WMoSe₃Te (space group Pmn2₁, No. 31), isolated sheet, number of layers: 1
functional: PET-OMAD-S+D3(BJ) (machine-learned potential)
cleavage energy: 0.9 J/m²

germanium phosphide (GeP) (space group C2/m, No. 12), isolated sheet, layer count 2
functional: revPBE+D3(BJ)
remark: doubtful: it includes the strain energy of another functional's geometry
cleavage energy: 1.1 J/m²